Crystal  Symmetry  Theory  Result
ScCr2C2 (scandium chromium carbide)  Fddd, #70  r2SCAN  bare conduction-electron plasma energy Ep 2.30 eV; minimum principal-axis bare plasma energy ħω_p,min 1.81 eV; lowest plasmon excitation energy 15.07 eV; percentage of solar radiation absorbed by an opaque slab 47 %; VLT (10 nm film) 30 %; energy width ΔE of the hyperbolic window 0.00 eV
La-Rh-In compound LaRh4In6  I-42m, #121  r2SCAN  bare conduction-electron plasma energy Ep 2.66 eV; minimum principal-axis bare plasma energy ħω_p,min 2.23 eV; lowest plasmon excitation energy 11.61 eV; plasmonic FOM (−Re ε/Im ε) at 633 nm 0.19; percentage of solar radiation absorbed by an opaque slab 43 %; VLT (10 nm film) 29 %
TiV2Mo3B4  Amm2  r2SCAN  bare conduction-electron plasma energy Ep 3.23 eV; minimum principal-axis bare plasma energy ħω_p,min 3.12 eV; lowest plasmon excitation energy 23.76 eV; percentage of solar radiation absorbed by an opaque slab 41 %; VLT (10 nm film) 18 %; energy width ΔE of the hyperbolic window 0.00 eV
Pt-Cu-Zn compound Pt2Cu3Zn  Cmmm, #65  r2SCAN  bare conduction-electron plasma energy Ep 6.14 eV; minimum principal-axis bare plasma energy ħω_p,min 5.98 eV; plasmonic FOM (−Re ε/Im ε) at 633 nm 0.41; percentage of solar radiation absorbed by an opaque slab 34 %; VLT (10 nm film) 24 %; energy width ΔE of the hyperbolic window 0.00 eV
Ti-Zn-Ga compound Ti2Zn3Ga3  Pmmm, #47  r2SCAN  bare conduction-electron plasma energy Ep 4.95 eV; minimum principal-axis bare plasma energy ħω_p,min 4.85 eV; lowest plasmon excitation energy 15.05 eV; percentage of solar radiation absorbed by an opaque slab 48 %; VLT (10 nm film) 20 %; energy width ΔE of the hyperbolic window 0.00 eV
AcOs2Si2 (actinium osmium silicide)  I4/mmm, #139  r2SCAN  bare conduction-electron plasma energy Ep 4.02 eV; minimum principal-axis bare plasma energy ħω_p,min 3.24 eV; lowest plasmon excitation energy 15.36 eV; percentage of solar radiation absorbed by an opaque slab 53 %; VLT (10 nm film) 39 %; energy width ΔE of the hyperbolic window 0.00 eV
GeNbTe  P4/nmm, #129  r2SCAN+rVV10  bare conduction-electron plasma energy Ep 3.27 eV; minimum principal-axis bare plasma energy ħω_p,min 1.52 eV; lowest plasmon excitation energy 18.51 eV; percentage of solar radiation absorbed by an opaque slab 57 %; VLT (10 nm film) 27 %; energy width ΔE of the hyperbolic window 0.00 eV
Y-Pt-Ga compound Y6Pt13Ga4  Im-3m, #229  r2SCAN  bare conduction-electron plasma energy Ep 2.73 eV; lowest plasmon excitation energy 12.56 eV; plasmonic FOM (−Re ε/Im ε) at 633 nm 0.10; percentage of solar radiation absorbed by an opaque slab 44 %; VLT (10 nm film) 31 %; average interband contribution to Im(ε) in the 800–2500 nm range 38
AgInSbSe4  Imma, #74  r2SCAN+rVV10  bare conduction-electron plasma energy Ep 2.05 eV; minimum principal-axis bare plasma energy ħω_p,min 1.91 eV; lowest plasmon excitation energy 15.71 eV; percentage of solar radiation absorbed by an opaque slab 69 %; VLT (10 nm film) 50 %; energy width ΔE of the hyperbolic window 0.00 eV
HfZr3Ag2  P4mm  r2SCAN  bare conduction-electron plasma energy Ep 3.56 eV; lowest plasmon excitation energy 13.22 eV; percentage of solar radiation absorbed by an opaque slab 42 %; VLT (10 nm film) 19 %; energy width ΔE of the hyperbolic window 0.00 eV; average interband contribution to Im(ε) in the 800–2500 nm range 34
Zr-Co-Pt compound ZrCo4Pt  F-43m, #216  r2SCAN  bare conduction-electron plasma energy Ep 3.37 eV; lowest plasmon excitation energy 10.18 eV; plasmonic FOM (−Re ε/Im ε) at 633 nm 0.22; percentage of solar radiation absorbed by an opaque slab 37 %; VLT (10 nm film) 23 %; average interband contribution to Im(ε) in the 800–2500 nm range 56
Sr3Ag9Zn2  Immm  r2SCAN  bare conduction-electron plasma energy Ep 4.36 eV; minimum principal-axis bare plasma energy ħω_p,min 3.85 eV; lowest plasmon excitation energy 7.78 eV; plasmonic FOM (−Re ε/Im ε) at 633 nm 1.3; percentage of solar radiation absorbed by an opaque slab 24 %; VLT (10 nm film) 37 %